When Si_Hf in hafnon (hafnium(IV) silicate) (charge +2, spin 1, about C1 symmetry, nucleus: Si with 4 O at 1.60 to 1.72 Å, 1.72 Å from the atom with the most spin) is calculated with PBEsol on HSE06 geometries (remark: a lower, rearranged state exists), the net spin on the atom (in its Voronoi cell) is -0.007 electrons.

We ran PBEsol on HSE06 geometries on Hf_In–Vac_Zn in indium gallium zinc oxide [P2/m, No. 10] (Ga and Zn ordered in rows, charge 0, spin 1/2, on the In site with 6 O at a mean 2.19 Å, about C1 symmetry, nucleus: Ga with 4 O at 1.84 to 1.88 Å, 2.42 Å from the atom with the most spin) (remark: this charge is never the stable one) and found that its net spin on the atom (in its Voronoi cell) is -0.003 electrons.

When Ag on Si's site in alpha-quartz SiO2 [P3221] (charge 0, spin 1/2, about C2 symmetry, nucleus: Si with 4 O at 1.61 to 1.65 Å, 1.65 Å from the atom with the most spin, mean of 2 alike) is calculated with DD-PBE0 on HSE06 geometries (remark: HSE06, which gave the structure, may spread the hole too far), the net spin on the atom (in its Voronoi cell) is 0.000 electrons.

When C_N–Vac_O in disilicon dinitride oxide [Cmc2₁, No. 36] (charge 0, spin 1/2, about C1 symmetry, nucleus: Si with 3 N at 1.74 to 1.76 Å, 3.9 Å from the atom with the most spin) is calculated with r2SCAN on HSE06 geometries, the net spin on the atom (in its Voronoi cell) is 0.023 electrons.